{"formula": "ClF3 adsorbed on hydroxylated monoclinic HfO2(-111), with 2.3 terminal OH, 2.3 bridging OH and 2.3 H2O per nm²", "case": "coverage 0.76 per nm², intact", "xc": "r2SCAN+rVV10", "remark": "partly dissociated, with a bond stretched by over 18%", "min. d(F–Hf), adsorbate F to surface Hf [angstrom]": 2.10, "min. d(Cl–O), adsorbate Cl to surface O [angstrom]": 1.85, "min. d(H···F), H-bond with surface O-H as the donor [angstrom]": 1.91, "largest change in Cl-F bond length on adsorption [angstrom]": 0.454}